DFT results

## Pb5HgSe3Te3 (P3m1)
r2SCAN meta-GGA results
heat of formation: -0.5 eV atom⁻¹

## Rb2Sc2Bi2Te (I4/mmm, No. 139)
optB88-vdW results
heat of formation: -0.7 eV atom⁻¹

## Ca2HgO3 (P-3m1, No. 164)
DFT-LDA results
remark: doubtful: it includes the strain energy of another functional's geometry
heat of formation: -2.4 eV atom⁻¹

## Ca4Zn2Al (R-3m, No. 166)
HSE06 hybrid DFT results
heat of formation: -0.1 eV atom⁻¹

## Zr2FeZn3 (P63/mmc, No. 194)
GGA-PBEsol results
heat of formation: -0.2 eV atom⁻¹

## Hf3TaBi2As2 (P3m1, No. 156)
MS0 results
heat of formation: -0.5 eV atom⁻¹

## MgPb2SnTe3S (Pm, No. 6)
PET-MAD-S 1.6 (machine-learned potential) results
heat of formation: -0.6 eV atom⁻¹

## Li3BiS4 (I4/mmm)
PET-MAD-S 1.6 (machine-learned potential) results
heat of formation: -0.8 eV atom⁻¹

## In3AlN3P (P3m1, No. 156)
PET-OMat-S (machine-learned potential) results
heat of formation: -0.1 eV atom⁻¹

## Ga2Al4As5P (P3m1)
optB88-vdW results
remark: doubtful: it includes the strain energy of another functional's geometry
heat of formation: -0.5 eV atom⁻¹

## cadmium ferrite (Imma, No. 74)
r2SCAN meta-GGA results
heat of formation: -1.5 eV atom⁻¹
experimental value: CdFe2O4 (Fd-3m): formation enthalpy = -1065 kJ/mol (298 K)

## AuNi8CuSn2 (P3m1, No. 156)
RPA@r²SCAN results
heat of formation: 0.0 eV atom⁻¹

## Ti4VAl3 (I4/mmm)
r2SCAN meta-GGA results
heat of formation: -0.4 eV atom⁻¹

## MgIn2SnAs4 (Aem2, No. 39)
AM05 results
remark: doubtful: it includes the strain energy of another functional's geometry
heat of formation: -0.2 eV atom⁻¹

## Ti5Al (P-62m, No. 189)
r2SCAN meta-GGA results
heat of formation: -0.2 eV atom⁻¹

## SrLaPSe (R3m, No. 160)
GGA-PBEsol results
heat of formation: -1.8 eV atom⁻¹

## Ga3Sc5N7P (P3m1, No. 156)
SevenNet-0 (machine-learned potential) results
heat of formation: -1.1 eV atom⁻¹

## Hf5Co (Cmmm, No. 65)
DFT-LDA results
remark: doubtful: it includes the strain energy of another functional's geometry
heat of formation: -0.1 eV atom⁻¹

## ZrPt3Ge2Si2 (Pm, No. 6)
HSE06 hybrid DFT results
heat of formation: -0.6 eV atom⁻¹

## ordered Sc0.625Ga0.375N (C222, No. 21)
HSE06 hybrid DFT results
heat of formation: -1.3 eV atom⁻¹

## Pd2TeSe3 (Pc)
r2SCAN meta-GGA results
remark: doubtful: it includes the strain energy of another functional's geometry
heat of formation: -0.3 eV atom⁻¹

## Ta4Ti3W (P4/mmm, No. 123)
r2SCAN meta-GGA results
heat of formation: 0.1 eV atom⁻¹

## Ti5Cu7 (P-3m1, No. 164)
SevenNet-l3i5 (machine-learned potential) results
heat of formation: -0.1 eV atom⁻¹

## FeRh2In (P4/mmm)
GGA-PBEsol results
heat of formation: -0.2 eV atom⁻¹

## Mg2CoCuN2 (Pmmm, No. 47)
PET-OMat-S (machine-learned potential) results
heat of formation: -0.3 eV atom⁻¹

## Hf2Fe2In (P4/mbm, No. 127)
GGA-PBEsol results
heat of formation: -0.2 eV atom⁻¹

## C2H10N2OSe3W (P21/c, No. 14)
rSCAN results
remark: doubtful: it includes the strain energy of another functional's geometry
heat of formation: -0.5 eV atom⁻¹

## La2SiBr2 (P-3m1, No. 164)
r²SCAN+D3(BJ) results
heat of formation: -1.8 eV atom⁻¹

## Li3POSe3 (Cm, No. 8)
SevenNet-0 (machine-learned potential) results
heat of formation: -1.1 eV atom⁻¹

## AuCd4 (I4/mmm, No. 139)
HSE06 hybrid DFT results
remark: doubtful: it relaxed to a cell whose proportions differ from the given one's by over 8%
heat of formation: -0.1 eV atom⁻¹

## WMnSe4 (C2/m, No. 12)
r²SCAN+rVV10 results
remark: doubtful: it includes the strain energy of another functional's geometry
heat of formation: -0.4 eV atom⁻¹

## LiCd3Ta2Pd18 (I4mm, No. 107)
GGA-PBEsol results
heat of formation: -0.4 eV atom⁻¹